aluminum antimonate (Cmm2)
functional: r2SCAN meta-GGA
magnetic moment per atom: 0.00 μB per atom

ZnSiSe3 (I-42d)
functional: r²SCAN+rVV10
magnetic moment per atom: 0.00 μB per atom

MoYB4 (Pbam)
functional: r2SCAN meta-GGA
magnetic moment per atom: 0.00 μB per atom

NbInLaLiN4 (I-4)
functional: r2SCAN meta-GGA
magnetic moment per atom: 0.00 μB per atom

ZrAl4CN4 (R3m)
functional: r2SCAN meta-GGA
magnetic moment per atom: 0.00 μB per atom

gold(I) sulfide (Pn-3m)
functional: r2SCAN meta-GGA
magnetic moment per atom: 0.00 μB per atom

In2Cu2Cs2Te5 (I-4)
functional: r²SCAN+rVV10
magnetic moment per atom: 0.00 μB per atom

Ca3Co2O7 (Cmc21)
functional: r2SCAN meta-GGA
magnetic moment per atom: 0.00 μB per atom

1T-PtS2 (P-3m1)
functional: r²SCAN+rVV10
magnetic moment per atom: 0.00 μB per atom

Zn4Ca3ON4 (R-3m)
functional: r2SCAN meta-GGA
magnetic moment per atom: 0.00 μB per atom

Be3AgCu4 (P4/mmm)
functional: r2SCAN meta-GGA
magnetic moment per atom: 0.00 μB per atom

RbKCdSn (Pmmn)
functional: r2SCAN meta-GGA
magnetic moment per atom: 0.00 μB per atom

rock-salt ScN (Fm-3m)
functional: HSE06 hybrid DFT
magnetic moment per atom: 0.00 μB per atom

Cd2TeI2 (R-3m)
functional: r²SCAN+D4
magnetic moment per atom: 0.00 μB per atom

K2SeS4 (Pnma)
functional: r2SCAN meta-GGA
magnetic moment per atom: 0.00 μB per atom

MgHf3S6 (I41/amd)
functional: r²SCAN+rVV10
magnetic moment per atom: 0.00 μB per atom

BeZnTe2 (P-4m2)
functional: HSE06 hybrid DFT
magnetic moment per atom: 0.00 μB per atom

Ga3AsS3 (R3m)
functional: r²SCAN+rVV10
magnetic moment per atom: 0.00 μB per atom

Bi3Ca2Ba (Pmmm)
functional: rev-vdW-DF2
magnetic moment per atom: 0.00 μB per atom

Ac3Os (R-3)
functional: r2SCAN meta-GGA
remark: the magnetic order is undecided
magnetic moment per atom: 0.07 μB per atom

ferroselite (iron diselenide)
functional: r2SCAN meta-GGA
magnetic moment per atom: 0.00 μB per atom

SnBeCu2S4 (I-42m)
functional: r2SCAN meta-GGA
magnetic moment per atom: 0.00 μB per atom

Sc2PbO4 (Pnma)
functional: r²SCANh
magnetic moment per atom: 0.00 μB per atom

LiSbO2 (P21/c)
functional: r²SCAN+rVV10
magnetic moment per atom: 0.00 μB per atom